Compound	Symmetry	System	Theory	Result
SiC	P6_3mc, hexagonal	N_C at the Si core of the vacancy-type Frank partial, 4H polytype, b = 1/4[0001], line direction ⟨11-20⟩, fault plane (0001), lowest-energy core found, one defect every 12.3 Å along the line	r²SCAN	nearest-neighbour distance of N in the bulk, charge state +1 1.91 Å; Löwdin partial charge of N in the bulk for the +1 charge state -0.87 e
Si	Fd-3m, cubic	N substituting for Si at an undissociated screw dislocation, Burgers vector 1/2⟨110⟩, line along ⟨110⟩, core structure: glide set, reconstructed with a double period, one defect per 15.4 Å of line	r²SCAN	nearest-neighbour distance of N in the bulk, charge state 0 1.84 Å; Löwdin partial charge of N in the bulk for the 0 charge state -0.86 e; local magnetic moment of N in the bulk host, charge state 0 (Hirshfeld partitioning) 0.07 μ_B; bulk defect relaxation volume (q = 0) -18.7 Å³
ZnS	F-43m, cubic	N_S substitutional defect at a 30° Shockley partial with S core, Burgers vector 1/6⟨112⟩, line along ⟨110⟩, glide plane (111), core structure: glide set, unreconstructed, one defect per 15.2 Å of line	r²SCAN	N nearest-neighbour distance at the dislocation core (q = +1) 1.80 Å; Löwdin atomic charge of N at the dislocation core (defect charge state +1) -1.21 e; distance of the lowest-energy site from the dislocation core centre, charge state +1 0.5 Å; excess Voronoi volume of its most stable site in the clean dislocation core, for charge state +1 10.1 %